mBEEF predicts that Ta2CrFe2Ru (C2/m) (remark: doubtful: it includes the strain energy of another functional's geometry) has a Ta2CrFe3–Ta2CrRu3 mixing energy (R-3m endmembers as reference) of -21.62 meV per atom.